Task: estimate the optB88-vdW result for Rb2ICl [No. 38] (remark: doubtful: it includes the strain energy of another functional's geometry).
Answer: energy relative to the composition-weighted average of RbI and RbCl in their P63/mmc forms 25.32 meV per atom